DFT results

Q: What does r²SCAN on r²SCAN+rVV10 geometries give for a surface N atom (bonded to H and 2 Si, and to Ru of the adsorbate; donating an H bond to N; 2.0 Å below the adsorbate-free surface's top heavy atom) beside intact adsorbed RuO4 on a-Si₃N₄ with 4.3 NH₂/nm² and 4.3 NH/nm² (coverage 0.86 per nm²) (remark: one small patch, and a learned potential made the glass; the surface is metastable, as it has a lower form; a bond of the surface opens)?
A: The atoms-in-molecules (AIM) charge on N in the ground state is -1.89 e and the N Bader charge (core-hole state, incl. hole charge) is -1.56 e.